Simulation summary

Formula	Symmetry	Case	Theory	Remark	a_iso(¹¹⁹Sn) [MHz]	Anisotropic part (A∥ − a)/2 of the ¹¹⁹Sn hyperfine interaction [MHz]
rutile tin(IV) oxide	P42/mnm	N_{O}-Zn_{Sn} complex, charge +2, spin 1/2, about C1 symmetry, nucleus: Sn with 6 O at 2.03 to 2.30 Å, 3.34 Å from the atom with the most spin	r2SCAN on HSE06 geometries	the isotropic part lacks core polarization	-71.0	-2.79